At the r2SCAN level, monoclinic ZrTi4Ru (C2/m, no. 12) shows an unscreened Drude plasma energy of 2.90 eV, a lowest principal unscreened plasma frequency of 2.51 eV, a lowest bulk plasmon energy of 9.50 eV, a fraction of incident sunlight absorbed by an opaque specimen of 41 %, a T_lum (film thickness 10 nm) of 16 % and an energy width ΔE of the hyperbolic window of 0.00 eV. According to r2SCAN+rVV10, Tl2PbZrSe4 (C2/c) has a Zr 4d PDOS per atom integrated over occupied states of 2.6, a Se 4p PDOS per atom integrated over occupied states of 4.6 and an occupied Se 4p band center relative to the valence band maximum of -2.77 eV.